First-principles data

| Formula | Symmetry | System | Functional | Result |
|---|---|---|---|---|
| GePt2 | P31m, no. 157 | neutral vacant Pt site (Va_Pt) (11-fold site), 27 atoms per supercell | AM05 | density of states N(E) averaged over approximately EF ± 0.4 eV 0.224 states/eV per atom |
| P2Pd3S8 | P-3m1, no. 164 | ultrathin sheet, thickness 1 layer | PET-OMat-S+D3(BJ) (machine-learned potential) | heat of formation -0.3 eV atom⁻¹ |
| ordered GeSe0.5S1.5 | C2, no. 5 | - | PET-OMat-S (machine-learned potential) | Hill shear modulus 12.31 GPa; E_Hill 30.11 GPa; max. Γ phonon freq. (computed cell) 374.3 cm^-1; formation energy referenced to the I-42d phases of GeSe2 and GeS2 2.850 meV per atom |
| GeSn5N8 | Pm | - | PET-OMAD-S (machine-learned potential) | heat of formation 0.2 eV atom⁻¹ |